At the rMS-RPBEl level, tetragonal TiPt6Pd (space group P4/mmm) (5 GPa) shows a computed band gap of 0.00 eV.
According to r²SCAN, hexagonal LaCu3Al2 (space group P6/mmm) has a Drude plasma energy (mean over directions) of 4.746 eV, a Drude plasma energy (in the basal plane) of 4.203 eV, a Drude plasma energy (along c) of 5.680 eV, a resistivity times mean free path, ρλ (mean over directions) of 13.23 10⁻¹⁶ Ω m², a resistivity times mean free path, ρλ (in the basal plane) of 16.24 10⁻¹⁶ Ω m² and a resistivity times mean free path, ρλ (along c) of 9.653 10⁻¹⁶ Ω m².
At the r²SCAN level, hexagonal Sc2AlN (space group P63/mmc) shows a lattice constant a of 3.204 Å, a lattice constant c of 14.51 Å, a density of 3.370 g/cm³ and a mean distance to the nearest neighbour of 2.422 Å.
At the PET-OMAD-S (machine-learned potential) level, hexagonal Ni3Sn (biaxially strained by -0.8% in the (0001) plane) (remark: without LO-TO splitting) shows a highest zone-center phonon of 275 cm⁻¹.
According to mBEEF, Ba2Mg2P2O (space group I4/mmm) has a formation energy of -1.58 eV per atom.
According to GGA-PBEsol, monoclinic MgCd3Se4 (space group C2/m) has a computed band gap of 0.00 eV.
Experiment gives unstrained AgAlSe2 (chalcopyrite, I-42d) a refractive index of 2.47. At the GGA-PBEsol level, chalcopyrite AgAlSe2 (ε_[100] = +1%, uniaxial) (remark: doubtful) shows a mean electronic relative permittivity of 7.385 and a long-wavelength refractive index (mean over directions) of 2.717.
According to DFT-LDA, trigonal SrSbBiO6 (space group P312) has a computed smallest direct gap of 1.919 eV.